DFT results

HSE run on CoPtAuAgSn4 (Cm), cell parameters taken from CoNiAuAgSn4 finished: average DOS within approximately ±0.2 eV of the Fermi level = 0.347 states/eV per atom
MACE-MPA-0 (machine-learned potential) run on IrCo2NiGe4 (Pm) finished: E_form = -0.27 eV atom⁻¹
GGA-PBEsol run on Ba2PbTiO6 (Fm-3m), (001) in-plane biaxial strain of +1% finished: energy difference ΔE with respect to the unstrained lattice = 2.317 meV per atom, average in-plane stress (σxx + σyy)/2 (tensile > 0) = 2.835 GPa
vdW-DF run on 3R-LaCuO2, +3% (11-20) biaxial strain, out-of-plane dimension fixed finished: energy difference ΔE with respect to the unstrained lattice = 23.11 meV per atom, average in-plane stress (σxx + σyy)/2 (tensile > 0) = 5.997 GPa
PET-MAD-S 1.6+D3(BJ) (machine-learned potential) run on YLuCl2Br4 (C2), +1.5% (001) biaxial strain, out-of-plane dimension fixed finished: energy difference ΔE with respect to the unstrained lattice = 1.777 meV per atom, average in-plane stress (σxx + σyy)/2 (tensile > 0) = 0.562 GPa
r²SCAN run on Hf2Ta2S5Se3 (P3m1), at 3 GPa finished: computed VBM–CBM gap = 0.00 eV
GGA-PBEsol run on Sr5CaCd4 (P4/mmm) finished: cell volume per atom = 34.4 A^3/atom
HSEsol run on Cu4AgAl5 (P4/mmm) (remark: doubtful: it relaxed to a cell whose proportions differ from the given one's by over 8%) finished: average DOS within approximately ±0.2 eV of the Fermi level = 0.249 states/eV per atom
GGA-PBEsol run on BaSrZr2O6 (Amm2), (100) in-plane biaxial strain of -2% finished: distance from barium to the furthest atom in its first coordination sphere = 2.967 angstrom, (100) out-of-plane strain = 1.019 %
optB88-vdW run on ScIrCoGe (F-43m), under an applied pressure of 15 GPa finished: net spin moment = 0.25 μB/atom
DD-PBE0 run on Sc2BiSbSe6 (Cm), applied [001]–[010] shear of +1.5% finished: computed direct band gap = 1.389 eV
WC run on VCu3 (Fm-3m) finished: computed VBM–CBM gap = 0.00 eV
r²SCAN run on Al8P5Bi3 (Amm2) finished: conduction-band effective mass = 0.30 m_e
HSE run on MgIn5O8 (F-43m) (remark: doubtful: it includes the strain energy of another functional's geometry) finished: E_form = -1.72 eV atom⁻¹
DFT-LDA run on RbLiH2Br2Cl2 (C2), +2.4% uniaxial strain along [010] finished: hole effective mass (harmonic mean over directions) = 1.886 m_e
GGA-PBEsol run on Ba4P2S (Fd-3m) finished: E_form = -1.27 eV atom⁻¹